With PET-OMat-S (machine-learned potential), we obtain for Ti$_{5}$Ru$_{4}$Pd in P4/mmm a lowest optical phonon at the zone centre (negative if imaginary) of 61.61 cm⁻¹. With HSE06, we obtain for LaY$_{2}$In(100) surface in I$\bar{4}$m2 (9.5 Å thick film) a calculated band gap of 0.00 eV. Calculations on RbAlSbH(11$\bar{2}$0) surface in R3m (13.1 Å thick film) with PBEsol yield a calculated smallest direct gap of 1.232 eV. Calculations on a neutral S vacancy (next to 2 Sn and 1 Zr) in ZrSnS4 in C2/m (36-atom cell, from the pure elements) with MACE-MPA-0+D3(BJ) (machine-learned potential) yield a formation energy of 1.89 eV.